First-principles data

FeCo2Ni [I-4m2], +1.6% biaxial strain in the (001) plane by DFT (r2SCAN) -> density of states within about 0.2 eV of the Fermi level 0.699 states/eV per atom, mean Fermi velocity 3.937 10⁵ m/s, spin polarisation near the Fermi level -62.01 %, largest spin moment on one atom 2.969 μB, orbital moment of the most magnetic element 0.053 μB, energy relative to the unstrained cell 1.790 meV/atom
Sn3Be2Se3Te2 [R3m, #160], at a pressure of 4 GPa by DFT (PBEsol) -> density of states within about 0.2 eV of the Fermi level 0.249 states/eV per atom
Mg7Sn [Fm-3m, #225] by hybrid DFT (HSE06) -> density of states within about 0.2 eV of the Fermi level 0.289 states/eV per atom
GeSb [R3m, #160], with the lattice vectors of SiSb by DFT (r2SCAN) -> density of states within about 0.2 eV of the Fermi level 0.059 states/eV per atom
ScPd2Co [P4/mmm, #123] by DFT (PBEsol) -> density of states within about 0.2 eV of the Fermi level 1.020 states/eV per atom, mean Fermi velocity 2.395 10⁵ m/s, spin polarisation near the Fermi level -80.04 %, shear modulus (Hill average) 70.61 GPa, Young's modulus (Hill average) 185.2 GPa, elastic constant C11 214.4 GPa
Pd3TeSSe4 [P3m1, #156], biaxially strained by +0.5% in the (0001) plane by r2SCAN-L -> density of states within about 0.2 eV of the Fermi level 0.436 states/eV per atom
SnPtS2Te2 [P2/m, #10], biaxially strained by -2.4% in the (001) plane by DFT (LDA) -> density of states within about 0.2 eV of the Fermi level 0.348 states/eV per atom, energy relative to the unstrained cell 7.576 meV/atom, mean in-plane stress, positive in tension -2.018 GPa
GeSiC [Ima2] by hybrid DFT (HSE06) -> density of states within about 0.2 eV of the Fermi level 0.293 states/eV per atom
GdNiO2 [P4/mmm, #123], at a pressure of 12 GPa by PBEsol+U -> density of states within about 0.2 eV of the Fermi level 0.304 states/eV per atom, mean Fermi velocity 5.139 10⁵ m/s, spin polarisation near the Fermi level 14.56 %, largest spin moment on one atom 6.875 μB
Mo4AuGeC2 [P-6m2, #187] by DFT (r2SCAN) -> density of states within about 0.2 eV of the Fermi level 0.532 states/eV per atom, shear modulus (Hill average) 75.76 GPa, Young's modulus (Hill average) 204.5 GPa, elastic constant C11 328.6 GPa, elastic constant C12 142.4 GPa, elastic constant C13 195.1 GPa
IrSn2 [Fm-3m] by hybrid DFT (HSE06) -> density of states within about 0.2 eV of the Fermi level 0.357 states/eV per atom, mean Fermi velocity 8.978 10⁵ m/s, shear modulus (Hill average) 36.85 GPa, Young's modulus (Hill average) 101.2 GPa, elastic constant C11 187.6 GPa, elastic constant C12 105.4 GPa
Mg3Sn5 [Pmmm, #47], with the lattice vectors of In3Sn5 by DFT (LDA) (remark: doubtful) -> density of states within about 0.2 eV of the Fermi level 0.421 states/eV per atom
InGaSb2 [P4/mmm, #123], +1% [110] uniaxial strain by DFT (LDA) -> density of states within about 0.2 eV of the Fermi level 0.593 states/eV per atom, mean Fermi velocity 8.614 10⁵ m/s
SrY2S3 [Immm, #71] by r2SCAN-L -> density of states within about 0.2 eV of the Fermi level 0.364 states/eV per atom, energy relative to the P-3m1 (form 1) structure 31.24 meV/atom
Mg4HgTe5 [R-3m, #166], at a pressure of 4 GPa by TASK -> density of states within about 0.2 eV of the Fermi level 0.065 states/eV per atom
Mo3S4Te2 [P-3m1, #164] by hybrid DFT (HSE06) -> density of states within about 0.2 eV of the Fermi level 0.164 states/eV per atom